r²SCAN+rVV10 predicts that trigonal Eu2FeP2 (space group P-3m1) has a calculated density of 6.47 g/cm^3, a cohesion energy of 4.38 eV per atom and a D(EF) of 1.139 per eV per atom.
r²SCAN+rVV10 gives orthorhombic NaAuSe (space group Cmcm) an atomic volume of 23.9 Å3/atom.
r²SCAN gives orthorhombic NaOH·2H2O (space group Pmm2) an atomic volume of 8.6 Å3/atom.
r²SCAN predicts that tetragonal LuZnSi (space group I-4m2) has a calculated energy gap of 0.00 eV.
r²SCAN gives orthorhombic PaTiN3 (space group Pnma) a net magnetization of 0.00 μB per atom.
r²SCAN+U predicts that rhombohedral zinc fluorotitanate (space group R-3) has a net magnetization of 0.00 μB per atom.
r²SCAN predicts that tetragonal Ta2MnFe (space group P4/mmm) has an E_form of -0.08 eV per atom.
PBEsol+DMFT at 600 K gives monoclinic KBiFe2O5 (double counting: following, kelvin: 600) a spectral weight on magnetic ions normalised to the total at the poorer edge of the DMFT energy gap, assigned 0 if there is no gap or a broad band sets it of 33 %.